[rVV10] C₁₀H₆In₂F₄N₄ (space group #12): lowest optical phonon at the zone centre (negative if imaginary) = 24.43 cm⁻¹